* Bi4SnSiO10 in Cm, #8: DFT (PBEsol) (remark: doubtful: the cell and its end members may not have kept one structure) energy of mixing from Bi2SnO5 and Bi2SiO5 in the Cmc21 structure 6.522 meV/atom